{"compound": "Sc5As2Se4", "space_group": "C2/m, #12", "method": "phonons alone in r2SCAN, at 300 K", "r2SCAN electron mean free path at 300 K [nm]": 11.4}
{"compound": "In3AsSe3", "space_group": "Cm, #8", "method": "strained cells' stresses (r2SCAN+rVV10)", "input longitudinal modulus for the AMSET calculation [GPa]": 56}
{"compound": "Cu2HgSiSe3S", "space_group": "Cm, #8", "system": "temperature: 300", "method": "Boltzmann equation in PET-MAD, on a structure that the potential relaxed and DFT didn't", "off-diagonal share of the lattice thermal conductivity at 300 K in an MLIP-based BTE calculation [%]": 8.94, "proportion of heat-carrying phonon scattering due to 4-phonon interactions at 300 K (Peierls-Boltzmann equation, machine-learning force field) [%]": 23.0, "Λ50 at 300 K (phonon BTE, MLIP) [nm]": 31.4, "κ_lat (a axis, 300 K, MLIP-BTE) [W/(m·K)]": 1.19, "BTE-calculated LTC along the b axis at 300 K using a machine-learning force field (MLFF) [W/(m·K)]": 1.21, "κph ∥ c (300 K, BTE, ML potential) [W/(m·K)]": 1.14}
{"compound": "Ag2HgSiTeS3", "space_group": "Cm, #8", "method": "DD-r2SCANH with spin-orbit coupling", "difference between the lowest direct and fundamental band gaps (E_dir − Eg) in DD-r2SCANH [eV]": 0.21}
{"compound": "BaBi2O4", "space_group": "C2/m, #12", "method": "HSE06, with r2SCAN's spin-orbit correction", "theoretical bandgap of the photodiode absorber [eV]": 3.91}
{"compound": "Hf2ZrCo9", "space_group": "R-3m, #166", "system": "(11-26) face", "method": "r2SCAN", "E_vac − EF [eV]": 4.28}
{"compound": "KNa2P", "space_group": "Pmmn, #59", "method": "HSEsol", "cell volume per atom [Å3/atom]": 27.3}
{"compound": "ferroelectric LiNbO3", "space_group": "R3c", "method": "r2SCANh", "E_form [eV atom⁻¹]": -2.81, "measured": "formation enthalpy = -2.774 eV/atom"}